DFT results

r2SCAN meta-GGA gives a Ga(Zn) center in trigonal Cd₃ZnS₂Se₂ (space group No. 156) (1/4 substitution) (remark: doubtful: the moment doesn't fit the electron count, so bands are partly filled on this k-mesh) a computed largest spacing between adjacent energy levels near the Fermi level of 0.487 eV and a computed energy of the lowest unoccupied state relative to the highest occupied state of 0.000 eV.

HSE03 predicts that tellurium-I(0001) surface (film thickness 11.9 Å) has an electron affinity χ of 4.96 eV. As measured, Te (P3121) has an electron affinity of 4.6 eV.

GGA-PBEsol gives cubic Li₄Al₃GaC₄ (space group No. 215) a density of 3.191 g/cc, a lattice parameter a of 4.903 angstrom and an average nearest-neighbor distance around Al (CN = 4) of 2.113 angstrom.

HSE06@PBE predicts that the (010) surface of β-TaNO (space group P21/c) (5.1 Å film) has an E_vac − E_VBM of 4.12 eV.